Calculated properties

Crystal & Space group & Method & Remark & Formation energy [eV per atom] \\
\hline
Cd2HgZnS4 & R3m & MACE-MPA-0 (machine-learned potential) & - & -0.5 \\
monoclinic Ge$_{2}$SSe$_{5}$Sn & Cm, monoclinic & rev-vdW-DF2 & - & -0.2 \\
Mg3LaZr2 & P4/mmm & mBEEF & - & 0.0 \\
Fe2PtAl3 & P4/mmm & PET-OMat-S (machine-learned potential) & - & -0.6 \\
monoclinic AgAl$_{2}$IS$_{3}$ & Cm, monoclinic & r2SCAN meta-GGA & - & -1.0 \\
Mg2Hg2S3Te & R3m & r2SCAN meta-GGA & - & -0.7 \\
cubic Pd$_{3}$W & Pm-3n, cubic & HSE06 hybrid DFT & - & 0.0 \\
cubic PbPd$_{2}$Sn$_{3}$ & Pn-3m, cubic & PET-OMat-S (machine-learned potential) & - & -0.3 \\
monoclinic Hg$_{3}$Se$_{5}$TeZn$_{3}$ & C2/m, monoclinic & MACE-MPA-0 (machine-learned potential) & - & -0.2 \\
Ti3Mg5 & Pmmm & AM05 & doubtful: it includes the strain energy of another functional's geometry & 0.2 \\
orthorhombic Ga$_{2}$Po$_{4}$Zn & Ama2, orthorhombic & r2SCAN meta-GGA & doubtful: it includes the strain energy of another functional's geometry & -0.3 \\
Pd2CoSn & F-43m & SevenNet-0 (machine-learned potential) & - & -0.2 \\
rhombohedral C$_{2}$Mo$_{2}$Ta & R-3m, rhombohedral & SevenNet-l3i5 (machine-learned potential) & - & -0.3 \\
SrZnBiSb & I4/mmm & DFT-LDA & - & -0.6 \\
CsTl2OCl & P4/mbm & HSE06 hybrid DFT & doubtful: it includes the strain energy of another functional's geometry & -0.9 \\
HfTi3P2 & I4mm & MS-PBEl & - & -1.1 \\